DFT results

[DFT-HSE06] baddeleyite (ZrO2), threefold O site: minimum principal value of the onsite force-constant tensor Φ_ii of the oxygen atom = 4.7 eV/Å², O self-force constant in the principal direction of intermediate stiffness = 14.0 eV/Å², on-site force constant of O along the stiffest direction = 24.1 eV/Å²